Calculated properties

BaWO3 (barium tungsten oxide) in Pm-3m by HSE06 → density of states within about 0.2 eV of the Fermi energy 0.287 states/eV per atom
Mg-Hf-Pt-Zn compound MgHfPtZn in F-43m by WC → density of states within about 0.2 eV of the Fermi energy 0.448 states/eV per atom, mean magnitude of the group velocity on the Fermi surface 4.328 10⁵ m/s
Hf-Cu-Zn compound HfCu2Zn in P4/mmm, fixed HfIr2Zn cell by HSEsol+SOC → density of states within about 0.2 eV of the Fermi energy 0.638 states/eV per atom
SrAgO2 (strontium silver oxide) in P4/mmm by LDA → density of states within about 0.2 eV of the Fermi energy 0.154 states/eV per atom, mean magnitude of the group velocity on the Fermi surface 8.227 10⁵ m/s, isotropic shear modulus μ (Hill approximation) 59.33 GPa, modulus of elasticity (Hill average) 152.9 GPa, single-crystal elastic constant C11 323.5 GPa, single-crystal elastic constant C12 129.2 GPa
VMo3 in Fm-3m by PBEsol → density of states within about 0.2 eV of the Fermi energy 0.538 states/eV per atom, mean magnitude of the group velocity on the Fermi surface 6.544 10⁵ m/s, isotropic shear modulus μ (Hill approximation) 112.3 GPa, modulus of elasticity (Hill average) 295.0 GPa, single-crystal elastic constant C11 470.7 GPa, single-crystal elastic constant C12 160.7 GPa
Y-Cu-Zn-Al compound Y4CuZn2Al in R-3m by r2SCAN → density of states within about 0.2 eV of the Fermi energy 0.722 states/eV per atom
Si2Te3 in R-3m by r2SCAN+rVV10 → density of states within about 0.2 eV of the Fermi energy 0.440 states/eV per atom
Ba2MgCd3Ge4 (barium magnesium cadmium germanide) in C222, biaxial ε_∥ = -0.5%, (001) plane by HSE06 (remark: doubtful) → density of states within about 0.2 eV of the Fermi energy 0.218 states/eV per atom
Zr-V-Al compound ZrVAl2 in I4/mmm, fixed TiVAl2 cell by HSE06 → density of states within about 0.2 eV of the Fermi energy 0.353 states/eV per atom, mean magnitude of the group velocity on the Fermi surface 6.096 10⁵ m/s
CaYGaSi (calcium yttrium gallium silicide) in Amm2 by optB86b-vdW → density of states within about 0.2 eV of the Fermi energy 0.658 states/eV per atom
ScSi2 (scandium silicide) in Cmcm by HSE12s+SOC → density of states within about 0.2 eV of the Fermi energy 0.302 states/eV per atom
SnTiGe2Te2 in P4mm by HSE06 → density of states within about 0.2 eV of the Fermi energy 0.315 states/eV per atom, isotropic shear modulus μ (Hill approximation) 22.26 GPa, modulus of elasticity (Hill average) 60.44 GPa, single-crystal elastic constant C11 130.6 GPa, single-crystal elastic constant C12 51.49 GPa, single-crystal elastic constant C13 49.52 GPa